Simulation summary

compound; symmetry; case; theory; remark; specific surface energy [J/m2]
Ca2Pt7InAs3 (001); I-4m2; -; r2SCAN meta-GGA; -; 1.1
Al4SiO8 (20-1); C2/m; -; DFT (PBEsol); -; 1.1
Zr2PTe2 (0001); R-3m; -; r²SCAN+D4; -; 0.1
Cu8Al7RhO16 (01-15); R-3m; -; r2SCAN meta-GGA; may be polar; 1.6
monoclinic Ba2TiO4 (102); -; -; r2SCAN meta-GGA; -; 0.7
TiNiRh2; P4/mmm; (110) surface; r2SCAN meta-GGA; -; 2.5
AgTaO3 (10-11); R-3c; -; r2SCAN meta-GGA; may be polar; 1.4
pyrochlore Cd2Nb2O7 (111); -; -; r²SCAN+rVV10; -; 1.4
Lu11Y12ZrO26(O2)11 (1-11); P1; -; r2SCAN meta-GGA; -; 1.1
BaSn2 (0001); P-3m1; -; r²SCAN+rVV10; -; 0.8
La4Rh3 (100); I-43d; -; r²SCAN+rVV10; perhaps lowered by a distortion; 1.1
Nb5V2; I4/mmm; (107) surface; r2SCAN meta-GGA; -; 2.2
Fe11Ir5 (211); P4/mmm; -; r2SCAN meta-GGA; -; 2.7
Te2O3F2; P-1; (001) surface; r²SCAN+D4; -; 0.3
CuAlSnSe4; I-4; (101) surface; r²SCAN+rVV10; may be polar; 0.7
Mg3Au2Zn (0001); P-3m1; -; r2SCAN meta-GGA; perhaps lowered by a distortion; 0.9